DFT results

At the ωB97M-V/SMD//B3LYP-D4 level, the first transition state in the aqueous cleavage of the Ge-F bond of Ge(OH)3-F by H2O2 (keeping its O-O bond) (3 further explicit waters, etchant at 1 mol/L, associative path; at this point: Ge-O forms) shows a WBI(Ge–F_leaving) of 0.61, an IAO partial charge of the central Ge of 1.84 e, an intrinsic atomic orbital (IAO) charge of the departing fluorine of -0.58 e and a WBI(Ge–O, forming) of 0.07.